Calculated properties

Within one-shot HSE06 on r²SCAN+rVV10 orbitals and geometries, a freestanding (001)-oriented antipolar Pbca HfO$_{2}$ thin film with a thickness of 6 cation layers (indexed on a 10.0 × 5.2 × 5.0 Å cell, bare, doped with 2 N for O and 1 O vacancy per 52 Å² cell, dopants in the second cation layer) (remark: not checked against measurements; includes a move of the O vacancy to the surface; the k-mesh can miss a band edge) is found to have an ionization potential (IP) at the face nearest the dopants of 7.72 eV, an energy from the valence band maximum to the vacuum level at the far face of 7.84 eV, an EA (surface nearest the dopants) of 2.74 eV, an electron affinity E$_{ea}$ of the film face away from the dopants of 2.86 eV and a calculated band gap (counting any surface states) of 5.0 eV.

a freestanding (100)-oriented antipolar Pbca ZrO$_{2}$ thin film with a thickness of 6 cation layers (Miller indices referred to a 10.1 × 5.3 × 5.1 Å cell, under -3% biaxial strain, clean surfaces) was studied in r²SCAN+rVV10 (remark: the same calculation in HSE06 missed its lab check; it may have no barrier to the lower form; only metastable; the k-mesh can miss a band edge), where its IP (bulk VBM, higher-vacuum-level side) equals 8.05 eV and its ionization energy from the bulk VBM at the surface with the lower vacuum level equals 8.02 eV.